DFT results

With PBE0-D3(BJ)//ωB97X-D3(BJ), we obtain for the gas-phase dissociation BBr3(NCMe) → BBr2(NCMe) + Br (NCMe: acetonitrile) (remark: not checked against measurements) an energy required to break the bond at T = 0 K of 2.80 eV.
Calculations on the reaction Ge-H* + PH3 → Ge-PH2* + H2 on 2×1 reconstruction of the Si<sub>0.5</sub>Ge<sub>0.5</sub> (100) surface terminated with one hydrogen per dimerized atom (1.22 nm² supercell) with r²SCAN+rVV10 (remark: one random arrangement of the alloy) yield a length of the new P-Ge bond in the product of 2.33 Å.
With ωB97M-V//ωB97X-D3(BJ), we obtain for gaseous Mn(CO)5 (name: pentacarbonylmanganese) a ΔE for cation relaxation from the neutral equilibrium structure of -0.40 eV and an energy change of the anion on relaxation from the neutral geometry of -0.48 eV.
Calculations on the surface reaction OBO_ads → BO_ads + O_ads on single-crystal Ir(211) with rev-vdW-DF2 (remark: not checked against measurements) yield a ΔE<sub>rxn</sub> (species adsorbed separately) of 0.21 eV.
With r2SCAN, we obtain for interstitial Ta in tetragonal PbTiO3 in P4mm (remark: the spin is unsure; a lower state may be missing; the guest may have taken a host atom's site) a number of unpaired electrons (q = +5) of 0.0, a number of unpaired electrons (q = +4) of 1 and a number of unpaired electrons (q = +2) of 1.
With transition-state theory on HSE06-D3(BJ)//r²SCAN+rVV10, we obtain for HfCl4 adsorbed on a full inhibitor layer of acetic acid (bound by AcOH + OH* → C2H3O2* + H2O; 5.6 per nm²) on Cu2O(100) with 5.6 bridging OH per nm² (a model of copper's native oxide) (1.43 nm² cell, gas at 10 Pa) (remark: not checked against measurements; with estimated vibrations) a log10 of the fractional coverage of physisorbed or chemisorbed intact molecules in equilibrium with the gas at 250 °C, not counting reactions of 0.0.
Calculations on the gas-phase reaction WCl2(OiPr)4 → WCl(OiPr)4 + Cl with ωB97M-V//PBE0-D3(BJ) yield a bond strength as the dissociation enthalpy at T = 298 K of 313.4 kJ/mol, a Gibbs free energy change of the reaction at 298 K and 1 bar of 271 kJ/mol, a Gibbs free energy change of the reaction at 500 K and 1 bar of 242 kJ/mol and a Gibbs free energy change of the reaction at 700 K and 1 bar of 213 kJ/mol.
With r²SCAN+rVV10, we obtain for H<sub>2</sub>S on Cl- and NH-terminated β-Si<sub>3</sub>N<sub>4</sub>(0001) (6.0 and 6.0 per nm², respectively) (associative (non-dissociative) adsorption at 0.67 nm⁻²) a total Bader charge summed over the adsorbate atoms, net of nuclear charge of 0.01 e and a ΔE<sub>vac</sub> on adsorption of 0.06 eV.